Computed values

Compound	Symmetry	Case	Theory	Result
SrGeN2	P21/c	neutral Li at an interstitial site, 32-site supercell	HSE06	greatest distance moved by any host atom 0.590 Å
MnPt3O8	-	Sb substituting for Pt in a sheet, 1 in 9	HSE06	total spin magnetic moment of the cell 10 μ_B
ordered ZrSb0.5As0.25P0.25(11-20) slab	P-3m1	9.6 Å thick film	HSEsol	calculated electronic band gap 0.00 eV
HfZrPt2GaBi	I-4	-	HSE06	volume per atom 21.1 Å³/atom